Simulation summary

With HSE, we obtain for Zr2NbRuN4 (Pmm2) a calculated energy gap of 0.0 eV. With GGA-PBEsol, we obtain for ScAl2N3 (I-4m2) (at 2.5 GPa) a calculated energy gap of 2.4 eV. Calculations on Ba4PtP (P2/m) with rMGGAC yield a calculated energy gap of 0.0 eV. Calculations on MgCu2SnTe4 (I-42m) with PBEsol+SOC yield a calculated energy gap of 0.0 eV. With r²SCAN, we obtain for ScInN2 (P4/nmm) (+1.5% biaxial strain in the (001) plane, other dimensions held) a calculated energy gap of 0.9 eV. Calculations on Sn7C (Pmm2) (+1.5% uniaxial strain along [001]) with r²SCAN yield a calculated energy gap of 0.0 eV. With HSE, we obtain for Li2SnN2 (P-3m1) a calculated energy gap of 3.2 eV. Calculations on zinc-blende ZnSe (F-43m) (at 0.5 GPa) with HSE yield a calculated energy gap of 2.4 eV. In the lab, ZnSe (cubic, F-43m) at ambient pressure shows a band gap of 2.67 eV (300 K).